DFT results

- gaseous Hf(NMe2)(OH)2⁻, singlet, anion of: (dimethylamido)dihydroxohafnium: ωB97X-D3(BJ) ZPVE 2.832 eV
- gaseous SeHF⁺, doublet, cation of: fluorohydridoselenium: ωB97X-D3(BJ) ZPVE 0.255 eV
- gaseous Sb(OH)⁺, doublet, cation of: hydroxoantimony: ωB97X-D3(BJ) ZPVE 0.328 eV
- gaseous PCl2(OEt)⁺, doublet, cation of: dichloro(ethoxy)phosphine: ωB97X-D3(BJ) ZPVE 2.063 eV
- gaseous InHI2⁻, doublet, anion of: hydridodiiodoindium: ωB97X-D3(BJ) ZPVE 0.176 eV
- gaseous SnMe3(SMe)⁺, doublet, cation of: (methanethiolato)trimethyltin: ωB97X-D3(BJ) ZPVE 4.013 eV
- gaseous GeOCl, name: chlorooxogermanium: ωB97X-D3(BJ) ZPVE 0.086 eV
- gaseous SnH(NMe2)2, name: bis(dimethylamido)hydridotin: ωB97X-D3(BJ) ZPVE 4.628 eV
- gaseous ZrCpCl⁻, quartet, anion of: chloro(cyclopentadienyl)zirconium: ωB97X-D3(BJ) (remark: a ground state's spin is unsure) ZPVE 2.270 eV
- gaseous Ni(PF3)4, name: tetrakis(trifluorophosphine)nickel: ωB97X-D3(BJ) ZPVE 1.176 eV
- gaseous GaCl2(OMe), name: dichloro(methoxo)gallium: ωB97X-D3(BJ) ZPVE 1.220 eV, minimum harmonic frequency ω_min 55 cm-1, highest vibrational frequency in the harmonic approximation 3120 cm-1
- gaseous MoMe(CO)3⁺, singlet, cation of: tricarbonyl(methyl)molybdenum: ωB97X-D3(BJ) ZPVE 1.654 eV
- gaseous LaCl2(NHMe), name: dichloro(methylamido)lanthanum: ωB97X-D3(BJ) ZPVE 1.494 eV
- gaseous Nb(NtBu)(OH)3⁻, doublet, anion of: (tert-butylimido)trihydroxoniobium: ωB97X-D3(BJ) ZPVE 4.491 eV
- gaseous SnFI3⁺, doublet, cation of: fluorotriiodotin: ωB97X-D3(BJ) ZPVE 0.110 eV, minimum harmonic frequency ω_min 43 cm-1, highest vibrational frequency in the harmonic approximation 680 cm-1
- gaseous Si(NMe2)2(OiPr), name: bis(dimethylamido)(isopropoxo)silicon: ωB97X-D3(BJ) ZPVE 7.242 eV
- gaseous FeBr(CO)4⁺, singlet, cation of: bromotetracarbonyliron: ωB97X-D3(BJ) (remark: a ground state's spin is unsure) ZPVE 0.961 eV
- gaseous RhF3⁻, doublet, anion of: rhodium trifluoride: ωB97X-D3(BJ) (remark: a ground state's spin is unsure) ZPVE 0.129 eV
- gaseous Ir(allyl)(CO)2⁺, doublet, cation of: (allyl)dicarbonyliridium: ωB97X-D3(BJ) ZPVE 2.417 eV
- gaseous ZnCl(OCH2CF3)⁻, doublet, anion of: chloro(2,2,2-trifluoroethoxo)zinc: ωB97X-D3(BJ) ZPVE 1.286 eV
- gaseous BCl⁻, doublet, anion of: boron monochloride: ωB97X-D3(BJ) (remark: more diffuse functions might bind the anion more; the ion is at best metastable) ZPVE 0.032 eV, harmonic vibrational frequency 519 cm-1
- gaseous SnH⁺, singlet, cation of: tin monohydride: ωB97X-D3(BJ) ZPVE 0.117 eV, harmonic vibrational frequency 1887 cm-1
- gaseous CoMe(CO), name: carbonyl(methyl)cobalt: ωB97X-D3(BJ) ZPVE 1.150 eV, minimum harmonic frequency ω_min 7 cm-1, highest vibrational frequency in the harmonic approximation 3082 cm-1
- gaseous CHF2OCH3⁻, doublet, in loosely held pieces, anion of: difluoromethyl methyl ether: ωB97X-D3(BJ) (remark: the ion is at best metastable) ZPVE 1.486 eV
- gaseous BS, name: boron monosulfide: ωB97X-D3(BJ) ZPVE 0.076 eV, harmonic vibrational frequency 1229 cm-1
- gaseous In(OEt)⁺, doublet, cation of: ethoxoindium: ωB97X-D3(BJ) ZPVE 1.795 eV
- gaseous Si(OH)(OEt), name: ethoxo(hydroxo)silicon: ωB97X-D3(BJ) ZPVE 2.341 eV
- gaseous RhI⁻, doublet, anion of: rhodium monoiodide: ωB97X-D3(BJ) ZPVE 0.012 eV, harmonic vibrational frequency 195 cm-1
- gaseous C6H5I⁺, doublet, cation of: iodobenzene: ωB97X-D3(BJ) ZPVE 2.464 eV
- gaseous WOF, name: fluorooxotungsten: ωB97X-D3(BJ) ZPVE 0.114 eV
- gaseous B(NMe2)2⁻, singlet, anion of: bis(dimethylamido)boron: ωB97X-D3(BJ) (remark: the ion is at best metastable) ZPVE 4.533 eV
- gaseous InClI⁻, singlet, anion of: chloroiodoindium: ωB97X-D3(BJ) ZPVE 0.029 eV